NbIrAgPt in Pmmm; hybrid DFT (HSE06); volume per atom 15.7 A^3/atom
Si2CN4 in Aea2, -2.4% uniaxial strain along [100]; hybrid DFT (HSE06) (remark: without LO-TO splitting); highest phonon wavenumber at q = 0 (without LO–TO splitting) 2356 cm^-1
MgAg2SnSe4 in I-42m, -0.5% biaxial strain in the (100) plane; HSEsol; volume per atom 26.6 A^3/atom
ScZr2MgN in P4/mmm, on the lattice of ScZr2ZnN; DFT (r2SCAN); calculated E_gap 0.00 eV
VRu3O8 in Immm; DFT-PBEsol; ΘD (elastic) 594.4 K
KLiGa2S4 in I-4; PET-OMAD-S (machine-learned potential); shear modulus (VRH average) 11.95 GPa; E_VRH 31.77 GPa; C11 68.90 GPa; C12 27.01 GPa; C13 26.28 GPa; C33 26.05 GPa
magnesium indium telluride in P-42m; PBEsol+D3(BJ); reciprocal of the direction-averaged inverse hole effective mass 0.285 m_0
ScHf2N3 in Immm; DFT-PBEsol; bulk modulus 261 GPa
wolframite-type nickel(II) molybdate, -2.4% uniaxial strain along [100]; DFT (r2SCAN) (remark: not the ground state); lowest ω_opt(Γ) (< 0 if imaginary) 108.8 cm^-1
In3AlN3P in Cm; DFT (r2SCAN); volume per atom 16.2 A^3/atom
Ti6PdAu in Pm-3; hybrid DFT (HSE06); calculated E_gap 0.00 eV
Mn3Pd2PtNi6 in C2/m; SevenNet-0 (machine-learned potential); shear modulus (VRH average) 50.52 GPa; E_VRH 133.7 GPa; Γ-point frequency of the computational cell's topmost phonon branch 242.4 cm^-1; enthalpy of mixing ΔH_mix from the P4/mmm end members MnPtNi2 and MnPdNi2 -4.384 meV per atom; νH 0.324; longitudinal wave velocity of the polycrystalline aggregate 4.357 km s⁻¹
Fe2SiGe in P4/mmm; hybrid DFT (HSE06); C33 502.5 GPa; C44 33.63 GPa; νH 0.373; longitudinal wave velocity of the polycrystalline aggregate 6.548 km s⁻¹; vt (polycrystal) 2.951 km s⁻¹; ΘD (elastic) 450.0 K
MgLa2SiO6 in I4/m; DFT-PBEsol; reciprocal of the direction-averaged inverse hole effective mass 1.429 m_0
CuCdGaS3 in Cm, +3% biaxial strain in the (001) plane; DFT (r2SCAN); strain energy 10.70 meV per atom; mean in-plane normal stress in the tension-positive convention 2.718 GPa
CuPt-ordered GaAlAs2 in R3m, at 2 GPa; DFT (r2SCAN); volume per atom 22.2 A^3/atom
HfZr3Ru4Sb4 in P-43m; DFT-PBEsol; formation energy -0.55 eV/atom
TiRuFeGe in F-43m, -1.5% uniaxial strain along [001]; PET-OMat-S (machine-learned potential); volume per atom 13.1 A^3/atom
CdSb2PbO6 in R3; hybrid DFT (HSE06); volume per atom 16.9 A^3/atom
Cs2Y2MgCdSe6 in Amm2, on the lattice of Cs2Y2MgZnSe6; DFT (r2SCAN); static dielectric constant ε0 10.6
ZrTiC2 in Pmmn; r2SCAN+SOC; volume per atom 11.7 A^3/atom
B19 MoRh in Pmma, +1.2% uniaxial strain along [010]; DFT-PBEsol; length of lattice vector a 4.370 Å; cell length b 2.754 Å; c lattice constant 4.767 Å; calculated density 11.51 g cm⁻³; ⟨dNN⟩ 2.685 Å; distance from rhodium to the closest atom in its first coordination shell 2.685 Å
PdNiAgIn2 in P3m1, at 12 GPa; LAK; density of states within about 0.2 eV of the Fermi energy 0.502 states/eV per atom
LiRh2Si in Immm; DFT (r2SCAN); density of states within about 0.4 eV of the Fermi energy 0.233 states/eV per atom; Γ-point frequency of the computational cell's topmost phonon branch 495.0 cm^-1
InCuSn in F-43m; DFT-PBEsol; ΘD (elastic) 217.2 K
PdCuZn4 in C2/m; hybrid DFT (HSE06); calculated E_gap 0.00 eV
Ta4GaSiN2 in P-6m2, on the lattice of V4GaSiN2; DFT-PBEsol; density of states within about 0.2 eV of the Fermi energy 0.386 states/eV per atom
rock-salt barium monotelluride in Fm-3m; DFT-PBEsol; Γ-point frequency of the computational cell's topmost phonon branch 102.5 cm^-1
MoHgInF6 in P312, on the lattice of MoZnInF6; evGW0@r2SCAN; calculated E_gap 2.59 eV
MgSnP2 in I-42d, +1.2% uniaxial strain along [110]; DFT-PBEsol (remark: without LO-TO splitting); highest phonon wavenumber at q = 0 (without LO–TO splitting) 356 cm^-1
Pd2Ag3 in R-3m; DFT-PBEsol; density of states within about 0.2 eV of the Fermi energy 0.439 states/eV per atom; shear modulus (VRH average) 48.65 GPa; E_VRH 131.8 GPa; C11 233.5 GPa; C12 115.4 GPa; C13 103.5 GPa
NbV3C4 in Pm-3m; PET-OMAD-S (machine-learned potential); formation energy -0.49 eV/atom